Computed values

When Mg4ZnCdO6 in C2/m, no. 12 is calculated with PBEsol, the ΔE_mix vs. Immm Mg2ZnO3 and Immm Mg2CdO3 is 7.457 meV atom⁻¹.